an O vacancy near the interface of amorphous Al2O3 on bixbyite In2O3(001), 4.7 Å into the bixbyite In2O3 from interface 1 by HISS (remark: one site in one model; the same calculation in HSE06 missed its lab check) => transition level above valence band of bixbyite In2O3 (+2/+1) 3.31 eV, transition level above valence band of bixbyite In2O3 (+1/0) 3.39 eV